First-principles data

Crystal & Case & Functional & Remark & ¹¹⁵In NQCC (C_Q) [MHz] \\
\hline
a-In–Ga–Zn–O with cation ratio In:Ga:Zn = 2:3:1 & In atom (bonded to 6 O at 2.20 to 2.34 Å), no defects, quench #7 & LAK on r2SCAN geometries & such values missed their lab check, which had only other elements; a learned potential made the glass; the sign means little, as η is near 1 & -151 \\
a-InGaO (In:Ga = 2:1) & In atom (bonded to 6 O at 2.10 to 2.56 Å), no defects, quench #7 & r2SCAN with semicore states & such values missed their lab check, which had only other elements; a learned potential made the glass; the sign means little, as η is near 1 & 246 \\